DFT results

Compound; System; Method; Remark; Core-level Ti 2p3/2 binding-energy shift (relative to the substrate's own line) [eV]
TiO2(001) (anatase, hydroxylated, terminal OH at 4.7 nm⁻²); "Ti atom (in C2H8NOTi; bonded to O and N, and to 2 O of the surface) of the adsorbed product of the step (O)2Ti(NMe2)2* + H2O → (O)2Ti(NMe2)(OH)* + HNMe2 (earlier: Ti(NMe2)4 binds at O-H and loses NMe2 as HNMe2, then the grafted group loses NMe2 as HNMe2 to another O-H), adsorption density 0.78 nm⁻²"; PBEsol ΔSCF on r²SCAN+rVV10 geometries; "its lab check passed, but had no case like this; the real surface's full reconstruction is left out; one NMe2 had taken a further hydrogen beforehand, which the equation doesn't show; the product may have lower forms; less sure, as electrons probably drifted into a level that the hole pulls down; less sure for a transition metal in a compound"; -0.17
TiN(111) slab capped by a complete layer of NH in place of the next N plane; "surface Ti atom (bonded to 3 N, and to 2 F of the adsorbate; 1.0 Å above the adsorbate-free surface's top heavy atom) beside reacted F2 (split into 2 × F (on Ti)), adsorption density 1.08 nm⁻²"; RPBE ΔSCF on r²SCAN+rVV10 geometries; "its lab check passed, but had no case like this; an idealized termination; other products may be lower"; 1.37